Calculated properties

* Ta2Co3Si (R-3m): r2SCAN (remark: the magnetic order is undecided) maximum on-site magnetic moment 0.25 Bohr magnetons, magnetisation μ0M 0.18 T, abs(P(EF)) 16 %
* tetragonal Cu2IrZn5(113) slab (P4/mmm): r2SCAN surface energy 1.27 J m⁻²